Calculated properties

HISS predicts that substitutional Mg on the Hf site (MgHf) in ordered Hf0.5Zr0.5O2 [#7] (net spin 1 μB at charge +1 and 0 μB at charge 0, in a metastable form at charge 0) (remark: the same atoms are lower as another defect; such values missed their lab check) has a reorganization energy in charge state +1, from the optimized geometry of charge state 0 of 1.55 eV, a Huang–Rhys factor in charge state +1, starting from the geometry of charge state 0 of 39, an effective phonon energy ħΩ in charge state +1, along the +1/0 configuration coordinate of 35 meV, a reorganization energy in charge state 0, from the optimized geometry of charge state +1 of 1.67 eV, a Huang–Rhys factor in charge state 0, starting from the geometry of charge state +1 of 39 and an effective phonon energy ħΩ in charge state 0, along the +1/0 configuration coordinate of 39 meV.

ωB97M-V//ωB97X-D3(BJ) gives the gas-phase dissociative electron attachment e⁻ + Mg(EtCp)2 → Mg(EtCp)⁻ + EtCp (remark: not checked against measurements) a thermochemical reaction threshold ΔE(0 K) of 2.38 eV.

HISS predicts that interstitial hydrogen near the 4H-SiC(1-100)/SiO2 interface (2.9 Å into the 4H-SiC from interface 1, bonded to 1 C + 1 Si at charge +1, bonded to 3 Si at charge -1, Fermi level at the VBM of 4H-SiC, against H2 molecules) (remark: one site in one model; its depth differs with its charge; not checked against measurements) has a ΔEf, charge state -1 of 4.67 eV.

PBE0-D3(BJ)//ωB97X-D3(BJ) predicts that the gas-phase ion-pair formation e⁻ + MoF2(OH) → MoF2⁺ + OH⁻ + e⁻ (remark: not checked against measurements) has a thermochemical reaction threshold ΔE(0 K) of 11.55 eV.

HSE06 hybrid DFT predicts that the Zn-C pair (ZnSi–CSi) in Si (charge 0, spin 1, about C3v symmetry, nucleus: Zn with 1 C at 2.08 Å and 3 Si at 2.55 to 2.56 Å, part of the defect, 2.55 Å from the atom with the most spin) has a ⁶⁷Zn electric quadrupole coupling e²qQ/h of -35.2 MHz, a quadrupole asymmetry parameter of 0.00, a Voronoi spin population of the atom of 0.235 electrons, a s-orbital spin population in the atom's PAW sphere of -0.007 electrons, a local p-channel spin population (PAW-sphere projection) of 0.095 electrons and a d-orbital spin population in the atom's PAW sphere of 0.019 electrons.

r2SCAN+rVV10 gives Sc-doped m-Hf0.5Zr0.5O2 (P21/c), 12.5 cat% Sc, with 3.12% compensating O vacancies (clamped to the polar phase's (001) plane at 0% biaxial strain, in its own lowest orientation, one quasi-random Hf14Zr14Sc4O62 cell) an average Born effective charge of Sc of 3.88 e, an average Born effective charge of Hf of 5.12 e, an average Born effective charge of Zr of 5.18 e and an average Born effective charge of O of -2.58 e.

r2SCAN+rVV10 gives wurtzite ZnO doped with Sc (4.17% of cation sites), charge-compensated by cation vacancies (2.08% of cation sites) (stress-free, one quasi-random Zn45Sc2O48 cell) (remark: not checked against measurements) an open-circuit longitudinal sound velocity along the c axis of 6.14 km/s.

r2SCAN-D4/SMD//B3LYP-D4 with no outer waters gives the aqueous conversion of [Hf(C2H5O7P2)(OH)(H2O)3] (pentagonal bipyramidal, singlet, ligand bound by 3 phosphoryl O, protonated at alcohol O and phosphoryl O) to [Hf(C2H5O7P2)(OH)(H2O)4] (dodecahedral, singlet, ligand bound by 3 phosphoryl O, protonated at alcohol O and phosphoryl O) (balanced by liquid water; ligand, in any protonation state: 1-hydroxyethane-1,1-diphosphonate) (remark: not checked against measurements) a standard Gibbs energy change at 25 °C of 3.6 kJ/mol.